Calculated properties

Crystal  Symmetry  Functional  Remark  Incompressibility [GPa]
TlSbBr6  C2/m  PET-MAD-S 1.6 (machine-learned potential)  doubtful: it relaxed to a cell whose proportions differ from the given one's by over 8%  9
CsTlAg2Br3Cl  P1  PBEsol  -  11
InGa4P5  I-4  PBEsol  -  81
AlIn2Sc2N5  R3m  MACE-MPA-0 (machine-learned potential)  -  189